Crystal, Space group, System, Theory, Remark, Substitution energy [eV]
TaWMo₂Se₈, Imm2, "indium incorporated on the molybdenum sublattice (InMo), 1 in 4", r2SCAN+D3(BJ)+SOC, doubtful: it includes the strain energy of another functional's geometry, 4.18
MgZn3STe3, Amm2, "Se substituting for S, 1 in 4", PBEsol, -, -0.04
MoPt₄Ni₃, C2/m, "gold incorporated on the nickel sublattice (AuNi) (next to 4 Mo and 8 Pt), 1 in 12", r2SCAN, -, 1.01
B1 NbC, -, "lead incorporated on the niobium sublattice (PbNb), 1 in 16", SG4, -, 7.90
YbOs₂Si₂, I4/mmm, "germanium incorporated on the silicon sublattice (GeSi), 1 in 10", MS-B86bl, doubtful: it includes the strain energy of another functional's geometry, 0.46
rock-salt InAs, -, "lithium incorporated on the indium sublattice (LiIn), 1 in 16", rMS-RPBEl, doubtful: it includes the strain energy of another functional's geometry, -0.18
Ir₂NiGa, Fm3̄m, "cobalt incorporated on the iridium sublattice (CoIr), 1 in 16", MACE-MPA-0 (machine-learned potential), -, 0.10
NiC₄N₆, P4₂/mnm, "antimony incorporated on the nickel sublattice (SbNi), 1 in 4", N12, doubtful: it includes the strain energy of another functional's geometry, 0.67
CaNiF₆, R3̄, "chlorine incorporated on the fluorine sublattice (ClF), 1 in 24", r2SCAN+rVV10, -, 1.91
hexagonal YGaO3, P63cm, "Se substituting for O (site 3 of 4), 1 in 18", r2SCAN, -, 4.36
In₄Ga₃Sb₇, R3, "sulfur incorporated on the antimony sublattice (SSb) (site 2 of 3), 1 in 14", PBEsol, doubtful, -0.38
Hf₂ZrTaSi₂, Fmm2, "niobium incorporated on the hafnium sublattice (NbHf), 1 in 12", HSE06, -, 0.28